Simulation summary

[r²SCAN + T-matrix and Boltzmann transport] zinc telluride (ZnTe) in F-43m, #216, tellurium vacancies, charge +2, no free-carrier scattering, 1e20 defects/cm³ (remark: this method missed its lab check on dopants that give free carriers; the defect's scattering is probably a little low; a lower structure may have been missed; this charge state may not be the stable one): reduction of the lattice thermal conductivity at 300 K = 64 %, added thermal resistivity at 300 K = 98 m K/kW
[HSE06 (partly with r²SCAN force constants) + T-matrix and Boltzmann transport] α-Al2O3 in R-3c, interstitial Ni, neutral, 1e20 defects/cm³, averaged over directions (remark: the same calculation in r2SCAN missed its lab check): reduction of the lattice thermal conductivity at 300 K = 35 %, added thermal resistivity at 300 K = 14 m K/kW
[HSE06 (partly with r²SCAN force constants) + T-matrix and Boltzmann transport] 3C-SiC in F-43m, Y on Si's site, neutral, 1 unpaired electron, 1e20 defects/cm³ (remark: the same calculation in r2SCAN missed its lab check; leaves out scattering by the defect's spin or reorientation; may not be converged in the phonon mesh; from a small supercell, whose images affect the defect strongly): reduction of the lattice thermal conductivity at 300 K = 65 %, added thermal resistivity at 300 K = 3.4 m K/kW
[HSE06 (partly with r²SCAN force constants) + T-matrix and Boltzmann transport] ZB indium monophosphide, Au_i, charge +1, no free-carrier scattering, 1e20 defects/cm³ (remark: the same calculation in r2SCAN missed its lab check on dopants that give free carriers; the defect's scattering is probably a little low; rough, as an atom is too loosely held to be harmonic): reduction of the lattice thermal conductivity at 300 K = 77 %, added thermal resistivity at 300 K = 48 m K/kW